When the (001) surface of Ba8In8O19 in Cm is calculated with DFT (r2SCAN) (remark: may be polar), the E_surf is 1.0 J m-2.
We ran DFT (r2SCAN) on the (010) surface of Y2SiP in Cmcm and found that its E_surf is 1.0 J m-2.
When rhombohedral Tm₂Zn₁₇(21-31) in R-3m, #166 is calculated with DFT (r2SCAN), the E_surf is 1.3 J m-2.
We ran DFT (r2SCAN) on the (001) surface of monoclinic K₂WO₄ (potassium orthotungstate) in C2/m, #12 and found that its E_surf is 0.3 J m-2.
When hexagonal Zr₃Cu₄Si₂(20-21) in P-62m, #189 is calculated with DFT (r2SCAN), the E_surf is 2.0 J m-2.
We ran r2SCAN+U on K2NiF4-type CaNdAlO₄(100) in I4mm, #107 and found that its E_surf is 1.5 J m-2.
When the (01-18) surface of ZnGaAsTe in R3m is calculated with r2SCAN+rVV10, the E_surf is 0.6 J m-2.
We ran DFT (r2SCAN) on ilmenite sodium metabismuthate(0001) in R-3, #148 and found that its E_surf is 0.3 J m-2.
We ran r2SCAN+rVV10 on the (0001) surface of TlGe3SbTe5 in R3m and found that its E_surf is 0.3 J m-2.
We ran r2SCAN+rVV10 on the (110) surface of Ga4SnSb2Se in I-4 (remark: may be polar) and found that its E_surf is 0.7 J m-2.
When orthorhombic Dy₂Se₂S(100) in Pnma, #62 is calculated with r2SCAN+rVV10, the E_surf is 0.6 J m-2.
When ilmenite magnesium titanium trioxide(0001) is calculated with r2SCAN+U, the E_surf is 1.2 J m-2.